Calculations on VFe14Co in Cmmm, orthorhombic with r²SCAN yield an ωp of 4.75 eV, a Fermi-surface rms average of vF of 4.24 ×10⁵ m/s, a ρ0 × λ of 11.1 ×10⁻¹⁶ Ω m², a lowest free-carrier plasma energy of 4.65 eV, a maximum plasma energy ħω_p of 4.89 eV and a ρλ along the most favorable axis of 10.2 ×10⁻¹⁶ Ω m².
Calculations on La4SnPS2 in P2/m, monoclinic with r2SCAN+rVV10 yield an ωp of 3.05 eV, a Fermi-surface rms average of vF of 5.52 ×10⁵ m/s, a ρ0 × λ of 29.7 ×10⁻¹⁶ Ω m², a lowest free-carrier plasma energy of 3.00 eV, a maximum plasma energy ħω_p of 3.14 eV and a ρλ along the most favorable axis of 29.1 ×10⁻¹⁶ Ω m².
With r²SCAN, we obtain for SrCuAl2Si in I4mm, tetragonal an ωp of 4.45 eV, a Fermi-surface rms average of vF of 7.79 ×10⁵ m/s, a ρ0 × λ of 20.6 ×10⁻¹⁶ Ω m², a lowest free-carrier plasma energy of 2.43 eV, a maximum plasma energy ħω_p of 5.17 eV and a ρλ along the most favorable axis of 15.4 ×10⁻¹⁶ Ω m².
Calculations on YNiCu2Ga4 in R-3m, rhombohedral with r²SCAN yield an ωp of 5.52 eV, a Fermi-surface rms average of vF of 7.05 ×10⁵ m/s, a ρ0 × λ of 11.8 ×10⁻¹⁶ Ω m², a lowest free-carrier plasma energy of 3.87 eV, a maximum plasma energy ħω_p of 6.18 eV and a ρλ along the most favorable axis of 9.58 ×10⁻¹⁶ Ω m².